formula; system; method; ground-state partial charge on nitrogen from Bader analysis [e]; N Bader charge variation ΔQ with respect to the perfect lattice [e]
β-trisilicon tetranitride; C-on-Si substitution adjacent to H in an interstitial position (C_Si–H_i), charge -3, atom: N with 1 C at 1.53 Å and 2 Si at 1.69 to 1.74 Å, 1.5 Å from the defect; DFT-r2SCAN; -1.93; 0.38